Computed values

When a free-standing 0.59 nm diameter [111] nanowire of Al [No. 225] (12 atoms/cell) is calculated with DFT-r2SCAN, the fractional coordination loss 1 − ⟨Z⟩/Z_bulk of the ideal cut (neighbors within 3.38 Å) is 46 % and the fraction of atoms with CN < CN_bulk in the ideal bulk-truncated structure is 100 %. We ran LAK on r²SCAN geometries on an O atom (bonded to 3 In and 1 Ga; 2.94 Å from the defect) at interstitial H (charge -1; as a hydroxyl; nearest metals In at 2.6 Å, In at 2.8 Å, In at 2.9 Å, Ga at 3.0 Å and In at 3.1 Å) in a-In–Ga–Zn–O with cation ratio In:Ga:Zn = 2:2:1 (remark: such values missed their lab check; a learned potential made the glass; the structure isn't a minimum in HSE06; metals trap two of the electrons, and in HSE06 such forms are almost never as stable as charge +1; includes a lasting rearrangement of the glass) and found that its C_Q (e²qQ/h) of ¹⁷O is 1.37 MHz. When a Zn atom (bonded to 3 O and 1 H; to 4 O without the defect; 1.75 Å from the defect) at interstitial H (charge -1; as H on metal; nearest metals Zn at 1.7 Å, Zn at 1.8 Å, In at 2.4 Å, In at 3.2 Å and Ga at 3.2 Å) in a-In–Ga–Zn–O with cation ratio In:Ga:Zn = 4:2:3 is calculated with HSE06 on r²SCAN geometries (remark: such values missed their lab check; a learned potential made the glass; usually not the lowest form at this charge; includes a lasting rearrangement of the glass), the zinc-67 quadrupolar coupling C_Q is 17.7 MHz. We ran B2GP-PLYP-D3(BJ)//ωB97X-D3(BJ) on the gas-phase dissociative ionization e⁻ + ZnMe(CH2tBu) → ZnMe⁺ + CH2tBu + 2 e⁻ (remark: not checked against measurements) and found that its thermodynamic threshold (T = 0 K) is 10.21 eV. We ran DFT-r2SCAN on vacancy-mediated Mn diffusion in TiAlN2 [No. 141] (alloy with ordered site occupancy, diffusing atom at a N lattice site, forming a pair with a missing N atom) (remark: this method missed its lab check; a lower path may be missing; diffusion in real samples may be far faster) and found that its activation energy for diffusion including the vacancy formation energy relative to N2 is 6.53 eV. When the etch step (*Si)GeCl3 → *SiCl + GeCl2(g) (GeCl2 leaving) on Si(111) with a monolayer of H (one on each outermost Si atom) (simulation box with 1.15 nm² in-plane area) is calculated with transition-state theory on HSE06-D3(BJ)//r²SCAN+rVV10 with a ωB97M-V cluster correction (remark: r2SCAN+rVV10 missed its lab check on barriers), the log (base 10) of the elementary rate constant for barrier crossing, in 1/s, at a temperature of 25 °C is -8.1, the log (base 10) of the elementary rate constant for barrier crossing, in 1/s, at a temperature of 250 °C is 1.0 and the log (base 10) of the elementary rate constant for barrier crossing, in 1/s, at a temperature of 600 °C is 5.9. We ran r²SCAN+rVV10 on a SrTiO3-based perovskite alloy with 1 La on the Sr sublattice and 1 Al on the Ti sublattice per 4 formula units ((111) epilayer, +2% biaxial strain, most stable atomic arrangement identified, sp. gr. P1) (remark: not checked against measurements; for one orientation of the dopants) and found that its average Al–ligand bond length is 1.940 angstrom, its length of the shortest bond to any aluminum atom is 1.925 angstrom, its Al-site ECoN is 6, its Δr_max(Al) from the ideal site is 0.02 angstrom and its Δr_max(O) from the ideal site is 0.32 angstrom. When an H atom (neighbours Ga at 1.84 Å (which has 5 O); nearest O at 2.57 and 2.64 Å; H at 0.884 Å) at an O vacancy holding two H (charge +1; as H2; the missing O was bonded to 3 Ga; nearest metals Ga at 2.2 Å, Ga at 2.2 Å, Ga at 2.5 Å, In at 3.5 Å and Ga at 3.7 Å) in amorphous InGaO_x (In/Ga = 1/5) is calculated with LAK on r²SCAN geometries (remark: a learned potential made the glass; it may ionize in a larger cell; this form is never the stable one in HSE06), the N_s↑ − N_s↓ in the atom's PAW sphere is 0.045 electrons.